DFT results

GeSi15 (Cm, monoclinic), neutral Si vacancy defect (VSi) (site 12 of 15), 48-atom host supercell by HSE03 → largest single-site spin moment (m_max) 0.211 Bohr magnetons
Hf4CN3 (Pm-3m, cubic) by PBE → mean atomic volume 11.9 Å³/atom
D03 CoFe3 by WC → density of electronic states g(E) within roughly 0.4 eV on either side of the Fermi level 0.704 states/eV per atom, degree of spin polarisation around E_F -2.08 %, largest single-site spin moment (m_max) 2.622 Bohr magnetons
aurous iodide (P42/ncm, tetragonal), substitutional Te impurity at the I site (TeI), 25% Te doping, +3% biaxial strain in the (001) plane by PBE+D3 (remark: doubtful: the moment doesn't fit the electron count, so bands are partly filled on this k-mesh) → net spin magnetisation per cell 0.667 Bohr magnetons, largest single-site spin moment (m_max) 0.240 Bohr magnetons
MgO (Fm-3m), (001) surface, 6.3 Å film by PBE (remark: doubtful: it includes the strain energy of another functional's geometry) → surface energy per unit area 0.81 J m-2; vs measured: surface energy = 1.15 J/m² ((001) face, extrapolated to 0 K)
AlCo2Ti (P4/mmm, tetragonal), neutral Al-on-Ti antisite defect (AlTi), 32-atom host supercell by PBEsol → mean outward NN displacement Δr around the defect -0.004 Å, greatest distance moved by any host atom 0.043 Å
AuCu3-type Tl3La, (111) facet, 5.5 Å thin film by PBEsol → mean nearest-neighbour (NN) spacing 3.117 Å, height difference between the highest and lowest nuclei in the film 2.875 Å, minimum interatomic distance 3.086 Å
lithium auride (R-3m, rhombohedral) by r2SCAN+SOC → mean atomic volume 14.5 Å³/atom